Computed values

Al(N(CH3)2)2(Me-amd) adsorbed on Al-terminated NiAl(100), Me-amd: N,N'-dimethylacetamidinate / detailed balance with unit sticking on rev-vdW-DF2 (remark: this method missed its lab check on binding energies) / base-10 logarithm of the desorption rate constant in s⁻¹ at 200 °C -19.2 / base-10 logarithm of the desorption rate constant in s⁻¹ at 300 °C -11.8 / base-10 logarithm of the desorption rate constant in s⁻¹ at 400 °C -6.6
CO adsorbed on Si-terminated ZrSi2(021) (axes c < a < b) / detailed balance with unit sticking on RPBE//rev-vdW-DF2 (remark: the same calculation in rev-vdW-DF2 missed its lab check on binding energies) / base-10 logarithm of the desorption rate constant in s⁻¹ at 200 °C 8.9 / base-10 logarithm of the desorption rate constant in s⁻¹ at 300 °C 10.0 / base-10 logarithm of the desorption rate constant in s⁻¹ at 400 °C 10.8
CH3NCH2/Mo5Si3(110) (Si-terminated) / detailed balance with unit sticking on optB88-vdW//rev-vdW-DF2 (remark: the same calculation in rev-vdW-DF2 missed its lab check on binding energies) / base-10 logarithm of the desorption rate constant in s⁻¹ at 200 °C -4.9 / base-10 logarithm of the desorption rate constant in s⁻¹ at 300 °C -0.9 / base-10 logarithm of the desorption rate constant in s⁻¹ at 400 °C 2.0
O2 adsorbed on Al/Cu-terminated η2-CuAl(001) (axes b < c < a) / detailed balance with unit sticking on optB88-vdW//rev-vdW-DF2 (remark: the same calculation in rev-vdW-DF2 missed its lab check on binding energies; some starts fell apart, so it may be short-lived) / base-10 logarithm of the desorption rate constant in s⁻¹ at 200 °C -22.3 / base-10 logarithm of the desorption rate constant in s⁻¹ at 300 °C -15.6 / base-10 logarithm of the desorption rate constant in s⁻¹ at 400 °C -10.9
Ni(iPr-dad)2 adsorbed on Al-terminated Ni2Al3(10-11), iPr-dad: 1,4-diisopropyl-1,4-diazabutadiene / detailed balance with unit sticking on r2SCAN+rVV10//rev-vdW-DF2 (remark: the same calculation in rev-vdW-DF2 missed its lab check on binding energies) / base-10 logarithm of the desorption rate constant in s⁻¹ at 200 °C -8.8 / base-10 logarithm of the desorption rate constant in s⁻¹ at 300 °C -3.9 / base-10 logarithm of the desorption rate constant in s⁻¹ at 400 °C -0.5
CF3CHCHC(CF3)O on the θ-CuAl2(101) surface terminated by Al and Cu / detailed balance with unit sticking on optB88-vdW//rev-vdW-DF2 (remark: the same calculation in rev-vdW-DF2 missed its lab check on binding energies; the surface itself rearranges) / base-10 logarithm of the desorption rate constant in s⁻¹ at 200 °C -6.2 / base-10 logarithm of the desorption rate constant in s⁻¹ at 300 °C -1.8 / base-10 logarithm of the desorption rate constant in s⁻¹ at 400 °C 1.2
Rh(acac)3 adsorbed on the Rh(100) surface, acac: acetylacetonate / detailed balance with unit sticking on rev-vdW-DF2 (remark: this method missed its lab check on binding energies) / base-10 logarithm of the desorption rate constant in s⁻¹ at 200 °C -9.2 / base-10 logarithm of the desorption rate constant in s⁻¹ at 300 °C -3.7 / base-10 logarithm of the desorption rate constant in s⁻¹ at 400 °C 0.0
ZrCl4 adsorbed on Al-terminated D023-ZrAl3(110) / detailed balance with unit sticking on r2SCAN+rVV10//rev-vdW-DF2 (remark: the same calculation in rev-vdW-DF2 missed its lab check on binding energies) / base-10 logarithm of the desorption rate constant in s⁻¹ at 200 °C -9.4 / base-10 logarithm of the desorption rate constant in s⁻¹ at 300 °C -4.8 / base-10 logarithm of the desorption rate constant in s⁻¹ at 400 °C -1.6
SiF3CH3 adsorbed on the TiSi2 (131) facet terminated by silicon and titanium (C54 structure, a axis shortest, c axis longest) / detailed balance with unit sticking on r2SCAN+rVV10//rev-vdW-DF2 (remark: the same calculation in rev-vdW-DF2 missed its lab check on binding energies) / base-10 logarithm of the desorption rate constant in s⁻¹ at 200 °C 7.0 / base-10 logarithm of the desorption rate constant in s⁻¹ at 300 °C 8.4 / base-10 logarithm of the desorption rate constant in s⁻¹ at 400 °C 9.5
adsorbed SiH3Br on the silicon-terminated (210) surface of HfSi (indexed with b < c < a) / detailed balance with unit sticking on optB88-vdW//rev-vdW-DF2 (remark: the same calculation in rev-vdW-DF2 missed its lab check on binding energies; some starts fell apart, so it may be short-lived) / base-10 logarithm of the desorption rate constant in s⁻¹ at 200 °C -0.8 / base-10 logarithm of the desorption rate constant in s⁻¹ at 300 °C 2.2 / base-10 logarithm of the desorption rate constant in s⁻¹ at 400 °C 4.3
cyclo[CH2CH2CH2CH2CH2CH2CHCH] adsorbed on Ir(100) / detailed balance with unit sticking on optB88-vdW//rev-vdW-DF2 (remark: the same calculation in rev-vdW-DF2 missed its lab check on binding energies) / base-10 logarithm of the desorption rate constant in s⁻¹ at 200 °C -3.2 / base-10 logarithm of the desorption rate constant in s⁻¹ at 300 °C 0.5 / base-10 logarithm of the desorption rate constant in s⁻¹ at 400 °C 3.1
SiH3I surface species on ScSi(010) with Sc and Si in the topmost layer (axis lengths c < a < b) / detailed balance with unit sticking on optB88-vdW//rev-vdW-DF2 (remark: the same calculation in rev-vdW-DF2 missed its lab check on binding energies; a pose with a barely broken bond is lower; some starts fell apart, so it may be short-lived) / base-10 logarithm of the desorption rate constant in s⁻¹ at 200 °C -4.1 / base-10 logarithm of the desorption rate constant in s⁻¹ at 300 °C -0.6 / base-10 logarithm of the desorption rate constant in s⁻¹ at 400 °C 1.9
SiCl3I adsorbed on Co/Si-terminated CoSi2(110) / detailed balance with unit sticking on r2SCAN+rVV10//rev-vdW-DF2 (remark: the same calculation in rev-vdW-DF2 missed its lab check on binding energies) / base-10 logarithm of the desorption rate constant in s⁻¹ at 200 °C 8.8 / base-10 logarithm of the desorption rate constant in s⁻¹ at 300 °C 10.1 / base-10 logarithm of the desorption rate constant in s⁻¹ at 400 °C 10.9
Mo(PF3)6(ads) on the mixed Mo–Si termination of tetragonal MoSi2(110) / detailed balance with unit sticking on rev-vdW-DF2 (remark: this method missed its lab check on binding energies) / base-10 logarithm of the desorption rate constant in s⁻¹ at 200 °C 12.3 / base-10 logarithm of the desorption rate constant in s⁻¹ at 300 °C 13.1 / base-10 logarithm of the desorption rate constant in s⁻¹ at 400 °C 13.7
cyclo-CH(CH2CH3)CH2CH2CH2CH2/RuAl(110) (Al/Ru termination) / detailed balance with unit sticking on optB88-vdW//rev-vdW-DF2 (remark: the same calculation in rev-vdW-DF2 missed its lab check on binding energies) / base-10 logarithm of the desorption rate constant in s⁻¹ at 200 °C 5.8 / base-10 logarithm of the desorption rate constant in s⁻¹ at 300 °C 7.8 / base-10 logarithm of the desorption rate constant in s⁻¹ at 400 °C 9.2